Calculated properties

| compound | case | method | remark | result |
|---|---|---|---|---|
| single O vacancy in the near-interface region of an amorphous SiO2/(-201)-oriented β-Ga2O3 structure | 2.9 Å into the β-Ga2O3 from interface 1, total charge 0, reaction: the O vacancy + H2 → 2 H on its cations | hybrid DFT (HSE06) | one path at one site in one model; not checked against measurements | energy of the initial state with respect to the neutral site plus free H2 0.39 eV; energy at the top of the minimum-energy path relative to the unreacted neutral site and isolated H2 0.85 eV; EFS − E(site⁰) − E(H2, gas) -0.64 eV |
| near-interfacial O vacancy in the am-Al2O3/ZnO(11-20) heterostructure | 3.8 Å into the ZnO from interface 1, total charge 0, reaction: the O vacancy + H2 → 2 H on its cations | HISS | one path at one site in one model; not checked against measurements | energy of the initial state with respect to the neutral site plus free H2 1.83 eV; energy at the top of the minimum-energy path relative to the unreacted neutral site and isolated H2 2.21 eV; EFS − E(site⁰) − E(H2, gas) 0.30 eV |
| near-interface oxygen vacancy in a-ZrO2/a-Al2O3 | 0.6 Å into the amorphous ZrO2 from interface 1, total charge 0, reaction: the O vacancy + H2 → 2 H on its cations | RPBE | one path at one site in one model; the H2 is bound to the site; an end point may not be fully relaxed; the start is hardly a minimum; not checked against measurements | energy of the initial state with respect to the neutral site plus free H2 0.85 eV |
| O vacancy close to the o-HfO2(100)/a-SiO2 heterointerface | 3.0 Å into the orthorhombic HfO2 from interface 1, total charge 0, reaction: among the atoms of the O vacancy + H2, a step that breaks Hf-H and forms Hf-H and Hf-H | hybrid DFT (HSE06) | one path at one site in one model; the start was held apart, and is no minimum; not checked against measurements | energy of the initial state with respect to the neutral site plus free H2 -0.40 eV |
| regular Al-O bond near the interface of Al2O3-covered GaAs(001) (As-terminated) | 2.7 Å into the amorphous Al2O3 from interface 1, the upper As-terminated (001) face of GaAs against Al2O3, total charge 0, reaction: Al-O + H2 → Al-H + H-O | DFT (r2SCAN) | one path at one site in one model; the bonds that change differ from those named; not checked against measurements | energy of the initial state with respect to the neutral site plus free H2 0.31 eV; energy at the top of the minimum-energy path relative to the unreacted neutral site and isolated H2 1.38 eV; EFS − E(site⁰) − E(H2, gas) 0.58 eV |